Calculated properties

crystal	symmetry	functional	result
Ba4Pd4In	P42/n	DFT (r2SCAN)	Vzz(Ba) -10.4 ×10²¹ V/m²; EFG asymmetry parameter η at the Ba site 0.27; magnitude of CQ(Ba) 59.6 MHz; highest ν_NQR(Ba) 30.2 MHz; Vzz(Pd) -9.58 ×10²¹ V/m²; EFG asymmetry parameter η at the Pd site 0.46
Lu₂GeO₅	Pnma	DFT (r2SCAN)	energy above the hull (EAH) 18 meV/atom; cohesive energy Ec 6.48 eV per atom; calculated density 8.38 g/cm^3
VLiRb₂Te₄	Fddd	r2SCAN+rVV10	energy above the hull (EAH) 47 meV/atom; cohesive energy Ec 3.16 eV per atom; calculated density 4.26 g/cm^3; formation energy E_f calculated with spin–orbit coupling (SOC) -0.882 eV per atom
Y2NiAu3Al4	P-4m2	DFT (r2SCAN)	Y-4d N(EF) per eV per Y atom 0.84; Ni-3d N(EF) per eV per Ni atom 0.70; Au-5d N(EF) per eV per Au atom 0.096; Al-3p N(EF) per eV per Al atom 0.39
Li6MnFe(CO3)2(PO4)2	Pm	r2SCAN+U shifted to the HSE06 gap	static refractive index n(0) 1.64; ion-clamped dielectric constant 2.68; RI at 589 nm 1.65; long-wavelength birefringence 0.083; 589 nm birefringence 0.087; constringence 60
WZrSrO₆	P-31c	r2SCAN shifted to the HSE06 gap	direct absorption onset at α = 1 μm⁻¹ 5.20 eV; calculated absorption onset energy minus bandgap 0.13 eV; direct absorption onset at α = 10 μm⁻¹ 5.31 eV; linear absorption coefficient (direct transitions, 589 nm) 0.00 per μm; ideal solar cell efficiency for a 0.5 μm thick absorber with direct absorption only 0.0 %
Sr₃ScB₃O₉	R-3	GW (G0W0 from r2SCAN)	calculated min. direct gap 8.23 eV; Z factor at the valence band edge 0.79; quasiparticle residue at the bottom of the conduction band 0.81; calculated Eg (with SOC) 8.17 eV; calculated SOC-corrected minimum direct gap 8.23 eV
TiMnO₃-II	-	r2SCAN+U	m* of holes parallel to the (001) plane 8.8 m_0; hole effective mass along c 4.1 m_0
Rh₆CoCr	P4/mmm	DFT (r2SCAN)	Cr-3d N(EF) per eV per Cr atom 0.75; Co-3d N(EF) per eV per Co atom 0.93; Rh-4d N(EF) per eV per Rh atom 0.81
WV	Cmmm	DFT (r2SCAN)	optical reflectivity R at 450 nm 54 %; optical reflectivity R at 550 nm 55 %; optical reflectivity R at 633 nm 58 %; optical reflectivity R at 650 nm 59 %
AuHoGe	P6₃mc	DFT (r2SCAN)	ρλ along the worst axis 271 ×10⁻¹⁶ Ω m²
Li2CeSnS4	P2/m	DFT (r2SCAN)	Ce-projected spin moment magnitude from a calculation with spin-orbit coupling 0.74 Bohr magnetons; total spin magnetic moment with spin-orbit coupling 0.69 μB per formula unit